Calculated properties

[MACE-MPA-0 (machine-learned potential)] ordered Si0.5Ge0.125Sn0.375 [#25], -0.8% (010) biaxial strain (remark: without LO-TO splitting): top zone-centre optical mode = 376 cm-1
[DFT-PBEsol] Ba4Hf3O10 [#139] (remark: without LO-TO splitting): top zone-centre optical mode = 709 cm-1
[r²SCAN+D3(BJ)] laitakarite (Bi4Se3) [#166], +1% (0001) biaxial strain (remark: without LO-TO splitting): top zone-centre optical mode = 164 cm-1
[DFT-PBEsol] ordered Hf0.5Zr0.5Ni2B2 [#65], under +2.4% shear between [001] and [010] (remark: without LO-TO splitting): top zone-centre optical mode = 707 cm-1
[DFT-HSE06] Ag3CuCl4 [#121], (100)-plane biaxial strain: +3.6%, cell clamped out of plane (remark: without LO-TO splitting): top zone-centre optical mode = 189 cm-1
[vdW-DF3-opt1] elemental selenium [#63] (remark: without LO-TO splitting): top zone-centre optical mode = 373 cm-1; vs measured: Se (trigonal, P3121): highest zone-centre phonon = 237 cm⁻¹ (A1 mode, Raman scattering)
[DFT-PBEsol] LiAg4Cl5 [#87] (remark: without LO-TO splitting): top zone-centre optical mode = 204 cm-1
[MACE-MPA-0 (machine-learned potential)] Y2AsN [#123] (remark: without LO-TO splitting): top zone-centre optical mode = 275 cm-1
[DFT-PBEsol] ordered PbSnS1.5Se0.5 [#166] (remark: without LO-TO splitting): top zone-centre optical mode = 230 cm-1
[DFT-PBEsol] ordered Ti0.5Hf0.5Ga3 [#123] (remark: without LO-TO splitting): top zone-centre optical mode = 234 cm-1
[DFT-HSE06] YAuAgMg [F-43m] (remark: without LO-TO splitting): top zone-centre optical mode = 206 cm-1
[MACE-MPA-0 (machine-learned potential)] NaZn2AlS4 [#121] (remark: without LO-TO splitting): top zone-centre optical mode = 423 cm-1
[PET-OMat-S (machine-learned potential)] HfRu2Ga [P4/mmm] (remark: without LO-TO splitting): top zone-centre optical mode = 222 cm-1
[DFT-PBEsol] NaAlSe2 [#164] (remark: without LO-TO splitting): top zone-centre optical mode = 382 cm-1
[r²SCAN+D3(BJ)] α-magnesium dichloride [#166] (remark: without LO-TO splitting): top zone-centre optical mode = 353 cm-1
[DFT-r2SCAN] Ga3B4P7 [#119] (remark: without LO-TO splitting): top zone-centre optical mode = 718 cm-1